Formula	Symmetry	System	Functional	Hole conductivity effective mass (directional harmonic mean) [m₀]	E(ε) − E(0) [meV atom⁻¹]	Half-trace of the in-plane stress tensor (compression negative) [GPa]
Ga2Al3BAs6	Cm	+2.4% biaxial strain in the (010) plane, other dimensions held	DFT-r2SCAN	0.174	14.89	4.427